According to HSE06 at r2SCAN's lattice, the complex formed by a substitutional Ti impurity at the Si site and the H interstitial (Ti(Si)–H(i)) in 4H-SiC (P6_3mc) (4H polytype, charge +1, Cs symmetry, local vibrational mode: the 2nd highest of 2, in a phonon gap) (remark: its lab check passed, but had no case like this) has a harmonic vibrational frequency of 730 1/cm.
According to HSE06, (Al, Nb) co-doped monoclinic ZrO2 (P21/c) with 12.5% Al and 12.5% Nb on the cation sites (stress-free, one quasi-random Zr24Al4Nb4O64 cell) has a tr(ε^S)/3 (static, relative) of 20.3, a smallest principal component of the clamped static dielectric tensor of 16.7, an intermediate principal clamped static permittivity ε^S of 20.9 and a largest principal static relative permittivity ε^S of 23.4.